SnPb2SiO8 in P2 by SevenNet-l3i5 (machine-learned potential) -> shear modulus (Hill average) 53.69 GPa, Young's modulus (Hill average) 143.6 GPa, highest zone-centre vibration of the computed cell 646.8 cm⁻¹, Poisson's ratio (Hill average) 0.337, longitudinal speed of sound in a polycrystal 5.288 km/s, transverse speed of sound in a polycrystal 2.621 km/s
monoclinic In5GaSe6 in No. 8, sheet, 2 layers by rVV10 -> calculated band gap 0.73 eV
FeSi-type CrSi(0 0 1) slab, 9.2 Å film by DFT (LDA) (remark: doubtful) -> work function 4.56 eV; vs observed: CrSi (P213): work function 3.47 eV (298 K)
trigonal Sc2Ge2Te5 in No. 164, Ga(Ge), 1 in 8 by rev-vdW-DF2 -> calculated widest gap near the Fermi level 0.387 eV, calculated gap between filled and empty levels 0.000 eV